bare RuAl(110), Cl atom (bonded to Ti, and to Ru of the surface; one of 4 alike) of intact adsorbed TiCl4, coverage 1.00 per nm² by r2SCAN+rVV10 (remark: partly dissociated, with a bond stretched by over 18%; at best metastable, as a reacted form is lower) -> bond length Cl-Ti 2.39 Å, bond length Cl-Ru (to the surface) 2.50 Å, height above the adsorbate-free surface's top heavy atom 2.5 Å